Computed values

HSE06 run on 2H-molybdenum(IV) telluride (#194), Pt-on-Mo substitution (remark: a charge may not be stable) finished: free-to-bound emission linewidth at 300 K (hole capture in charge state -1) = 0.23 eV
LAK with a full core hole on r2SCAN geometries run on In-Ga-Zn oxide (amorphous, 1:3:2 metal atomic ratio), O atom (neighbours Ga at 1.84 Å (which has 4 O), Zn at 1.93 Å (4 O), In at 2.15 Å (5 O)), defect-free, quenched sample 6, 1 eV broadening, energy scale calibrated to ZnO's measured peak (remark: such values missed their lab check; a learned potential made the glass) finished: O K-edge absorption onset at a cross section of 0.25 Mb = 531.79 eV, center of mass of the O K-edge XAS spectrum between 528 and 548 eV = 538.45 eV, 1st peak energy in O K-XANES (of 3 peaks) = 533.8 eV, photon energy of O K-edge absorption peak 2 of 3 = 541.1 eV, position of the 3rd of 3 oxygen K-edge X-ray absorption peaks = 545.7 eV
HSE06 (partly with r2SCAN force constants) + T-matrix and Boltzmann transport run on α-aluminum(III) oxide (#167), Cu in an interstitial position, charge +2, 1 unpaired electron, no free-carrier scattering, averaged over directions (remark: the same calculation in r2SCAN missed its lab check on dopants that give free carriers; the defect's scattering is probably a little low; leaves out scattering by the defect's spin or reorientation) finished: threshold defect concentration (10% decrease in lattice thermal conductivity κ_lat, 300 K) = 2.2e+19 cm^-3, threshold defect concentration (50% decrease in lattice thermal conductivity κ_lat, 300 K) = 3.3e+20 cm^-3
r2SCAN run on cubic Mo3Si (trimolybdenum silicide) (#223), He in an interstitial position, another low site, He next to 3 Mo and 1 Si, 1.66 Å from the nearest ideal Si site finished: minimum He-Mo distance = 1.89 angstrom, minimum He-Si distance = 2.04 angstrom
ωB97M-V/SMD//B3LYP-D4 run on aqueous Hf-O scission with H3PO4 as the etching species (Hf(OH)F2-OHf(OH)3 cluster for HfO2), 3 further explicit waters, etchant at 1 mol/L, a path on which the metal first binds the new group (remark: this method missed its lab check; the metal has fewer neighbors than in many solids, so may react far more easily than its film; the metal may hold too few waters; ωB97M-V's barriers on metals are below measured ones; forms with a further bridge, which can be much lower, were left out) finished: ΔG‡(25 °C, largest rise from reactants or any earlier minimum, incl. off-path) = 56.5 kJ mol⁻¹, base-10 logarithm of the per-bond Eyring rate in s⁻¹ at 25 °C and an etchant concentration of 1 mol L⁻¹ = 2.9
ωB97M-V//ωB97X-D3(BJ) run on gas-phase proton-transfer reaction B(CH3)3 + CH3CH2OH → B(CH3)2(OCH2CH3) + CH4 finished: 298 K reaction enthalpy = -143.2 kJ mol⁻¹, reaction free energy ΔG at 100 °C and 1 bar = -132.0 kJ mol⁻¹, reaction free energy ΔG at 200 °C and 1 bar = -129.1 kJ mol⁻¹, reaction free energy ΔG at 300 °C and 1 bar = -126.1 kJ mol⁻¹, reaction free energy ΔG at 400 °C and 1 bar = -123.1 kJ mol⁻¹
harmonic transition-state theory on r2SCAN+rVV10//rev-vdW-DF2 run on the reaction SiH4* → SiH3* + H* on Co/Si-terminated CoSi(100) precovered with 3.2 Me-amd per nm², 1.56 nm² cell, Me-amd: N,N'-dimethylacetamidinate (remark: the same calculation in rev-vdW-DF2 missed its lab check on clean surfaces' barriers; the layer has a lower arrangement that the search missed; the slab's lower magnetic state isn't used) finished: log10(reaction probability per collision from the gas) at 300 °C, site blocking by the layer ignored = 0.0
harmonic transition-state theory on rev-vdW-DF2 run on reaction Zr(C2H5)Cp2Cl* + H* → ZrCp2Cl* + C2H6* on Al-terminated D023-ZrAl3(110) (remark: this method missed its lab check on barriers; a lower minimum lies just before the saddle) finished: log10 of the site-normalized forward rate constant in s⁻¹ at unit coverages, 200 °C = 5.1, log10 of the site-normalized forward rate constant in s⁻¹ at unit coverages, 300 °C = 6.3, log10 of the site-normalized forward rate constant in s⁻¹ at unit coverages, 400 °C = 7.2
LDA run on perovskite CaTiO3 with 2 substitutional Na_Ca and 1 V_O in 8 formula units, lowest arrangement found, stress-free, space group P1, pseudocubic axes a ≤ b ≤ c (remark: the same calculation in r2SCAN+rVV10 missed its lab check; the perovskite cell's tilts and polarity may come from its cation order; the cell is polar, so this may be a frozen ferroelectric's response) finished: soft-mode frequency ωs in the a direction = 210 1/cm, frequency of the soft mode polarized along b = 82 1/cm, soft-mode frequency along the c axis = 82 1/cm, fractional soft-mode contribution to ε_ion along a = 0.29, relative weight of the soft mode in the phonon part of the permittivity (E ∥ b) = 0.14, relative contribution of the soft mode to the lattice dielectric constant along c = 0.22
HSE06 on r2SCAN geometries run on a-Ga-Zn-O (cation ratio Ga:Zn = 5:1), O atom (bonded to 3 Ga; 2.83 Å from the defect) at interstitial H (charge +1; as a hydroxyl; nearest metals Ga at 2.4 Å, Zn at 2.6 Å, Ga at 2.6 Å, Zn at 3.1 Å and Ga at 3.1 Å) (remark: such values missed their lab check; a learned potential made the glass; includes a lasting rearrangement of the glass) finished: ¹⁷O NMR quadrupolar coupling parameter C_Q = 5.96 MHz
harmonic transition-state theory on optB88-vdW//rev-vdW-DF2 run on CH3NC(CH3)NC* + O* -> CH2NC(CH3)NC* + OH* on Co (0001) (remark: the same calculation in rev-vdW-DF2 missed its lab check on barriers) finished: log10 of the site-normalized forward rate constant in s⁻¹ at unit coverages, 200 °C = -1.7, log10 of the site-normalized forward rate constant in s⁻¹ at unit coverages, 300 °C = 0.7, log10 of the site-normalized forward rate constant in s⁻¹ at unit coverages, 400 °C = 2.4, log10(k_rev/s⁻¹) at 300 °C, per site at unit coverages = 4.9
r2SCAN with a full core hole run on amorphous In-Ga oxide (In:Ga = 1:2), O atom (neighbours Ga at 1.83 Å (which has 4 O), In at 2.10 Å (5 O), In at 2.26 Å (5 O)), defect-free, quenched sample 4, 1 eV broadening, energy scale calibrated to ZnO's measured peak (remark: such values missed their lab check; a learned potential made the glass) finished: O K-edge absorption onset at a cross section of 0.25 Mb = 532.15 eV, center of mass of the O K-edge XAS spectrum between 528 and 548 eV = 538.04 eV, 1st peak energy in O K-XANES (of 3 peaks) = 533.6 eV, photon energy of O K-edge absorption peak 2 of 3 = 536.0 eV, position of the 3rd of 3 oxygen K-edge X-ray absorption peaks = 544.7 eV
transition-state theory on r2SCAN+rVV10 run on single Zn adatom at a square-microfacet (A-type) step on the Ag(111) surface (remark: this method missed its lab check on barriers; a lower route may have been missed) finished: per-path rate constant for interlayer hopping down the step at 25 °C = 1.8e+09 s⁻¹, per-path rate constant for interlayer hopping down the step at 100 °C = 7.4e+09 s⁻¹, per-path rate constant for interlayer hopping down the step at 250 °C = 3.7e+10 s⁻¹, per-path rate constant for interlayer hopping down the step at 400 °C = 9.1e+10 s⁻¹
RPBE//r2SCAN+rVV10 run on unmodified anatase TiO2(001), etch step *TiCl + HCl(g) → *TiCl-Cl + H (on 1 O) (HCl splitting its H-Cl bond; once the site has reacted with 1 HCl), 1.28 nm² cell (remark: not checked against measurements; other bonds change too; the product isn't quite the equation's; the surface is metastable, as it has a lower form) finished: ΔE from the separated reactants to the product = -0.07 eV
r2SCAN ΔSCF run on am-In2O3, In atom (neighbours O at 2.08, 2.11, 2.14 and 2.33 Å; H at 1.81 Å; nearest metal In at 3.28 Å; 1.81 Å from the defect) at an O vacancy holding two H (charge 0; as two H on metals; the missing O was bonded to 4 In; nearest metals In at 2.0 Å, In at 2.2 Å, In at 2.3 Å, In at 2.4 Å and In at 3.3 Å) (remark: not checked against measurements; a learned potential made the glass) finished: XPS chemical shift ΔEb of the In 3d level relative to its mean in the defect-free film = -0.15 eV
HSE06 on r2SCAN geometries run on a-In-Ga-O (cation ratio In:Ga = 3:1), O atom (bonded to 4 In; 2.57 Å from the defect) at an O vacancy (charge +2; the missing O was bonded to 3 In and 1 Ga; nearest metals In at 1.9 Å, In at 2.2 Å, Ga at 2.4 Å, In at 2.6 Å and In at 3.3 Å) (remark: such values missed their lab check; a learned potential made the glass) finished: ¹⁷O NMR quadrupolar coupling parameter C_Q = 2.95 MHz
HSE06 band edges on the r2SCAN+rVV10 line-up run on ferroelectric o-phase (Pca21) Hf0.5Zr0.5O2 (001) layer between two grounded V (111) contacts, 8 cation planes thick, ordered alloy, bcc V strained to fit the film, abrupt single-domain model, polarization counted from cubic fluorite (remark: this method missed its lab check; an electrode reconstructed) finished: electron Schottky barrier height with polarization pointing away from the interface = 1.48 eV, electron Schottky barrier height with polarization pointing toward the interface = 1.68 eV, hole Schottky barrier height with polarization pointing away from the interface = 4.29 eV, p-type SBH (polarization into the interface) = 4.08 eV
ωB97M-V with measured sublimation enthalpies and rev-vdW-DF2's formation energy of the solid run on reaction Co(CH2CHCH2)(CO)3(g) + Si2Cl6(g) + 2 H2(g) → CoSi2(s) + 3/2 C2H2(g) + 3 CO(g) + 6 HCl(g) (remark: this method missed its lab check) finished: reaction enthalpy at 298 K = 6.07 eV
HSE06 on r2SCAN geometries run on a-In-Ga-O (cation ratio In:Ga = 1:5), Ga atom (bonded to 4 O; 3.84 Å from the defect) at an O vacancy holding one H (charge -1; as H on metal; the missing O was bonded to 1 In and 2 Ga; nearest metals Ga at 1.3 Å, Ga at 1.8 Å, In at 2.4 Å, Ga at 3.1 Å and Ga at 3.6 Å) (remark: such values missed their lab check; a learned potential made the glass; the structure isn't a minimum in HSE06; it may ionize in a larger cell; metals trap two of the electrons, and in HSE06 such forms are almost never as stable as charge +1) finished: C_Q(⁷¹Ga) = -19.8 MHz
RPBE//rev-vdW-DF2 run on CH3OH* dissociation to CH3* + OH* on Rh(211) with 1.7 acac/nm² preadsorbed, 1.78 nm² cell, acac: acetylacetonate (remark: not checked against measurements) finished: reaction energy with each species adsorbed separately = -0.50 eV
DD-PBE0 on HSE06 geometries run on diamond (carbon), Nb substitutional, charge 0, spin 1/2, about D2d symmetry, nucleus: C with 4 C at 1.54 to 1.56 Å, 2.95 Å from the atom with the most spin, mean of 8 alike finished: A_iso(¹³C) = 2.50 MHz, ¹³C anisotropic hyperfine parameter b (A∥ = a + 2b) = 0.68 MHz, net unpaired spin inside the atomic Voronoi polyhedron = 0.004 electrons
LAK on r2SCAN geometries run on amorphous In-Ga-Zn oxide (In:Ga:Zn = 2:1:2), In atom (bonded to 6 O at 2.06 to 2.44 Å), defect-free, quenched sample 7 (remark: such values missed their lab check, which had only other elements; a learned potential made the glass) finished: ¹¹⁵In NMR quadrupolar coupling parameter C_Q = 234 MHz
HSE06-D3(BJ)//r2SCAN+rVV10 with a ωB97M-V cluster correction run on H-covered Ge(110) with one adatom bound to each topmost Ge, etch step (*Ge)(*GeH)2GeF + HF(g) + HF(g) → (*GeH)2GeF2 + *GeH + HF(g) (HF breaking the Ge-Ge back bond, with a second HF as the proton's relay), 1.36 nm² cell (remark: not checked against measurements) finished: coadsorption energy E_coads of both reactant molecules (negative = bound) = -0.83 eV, reaction energy from separated reactants to separated products = -0.02 eV, ΔE_rxn from isolated reactants to adsorbed products (before desorption) = -0.37 eV, energy required to desorb the volatile reaction product = 0.35 eV
r2SCAN ΔSCF run on a-In-Zn-O (cation ratio In:Zn = 1:2), In atom (with a share of the trapped electrons; neighbours O at 2.18, 2.18 and 2.24 Å; nearest metal Zn at 2.56 Å; 1.91 Å from the defect) at an O vacancy holding one H (charge -1; as H on metal; the missing O was bonded to 2 In and 2 Zn; nearest metals Zn at 1.9 Å, In at 1.9 Å, Zn at 2.4 Å, In at 2.6 Å and Zn at 3.0 Å) (remark: not checked against measurements; a learned potential made the glass; it may ionize in a larger cell; metals trap two of the electrons, and in HSE06 such forms are almost never as stable as charge +1; without the cell's charged background, about 0.2 eV higher per unit of positive charge) finished: XPS chemical shift ΔEb of the In 3d level relative to its mean in the defect-free film = -0.44 eV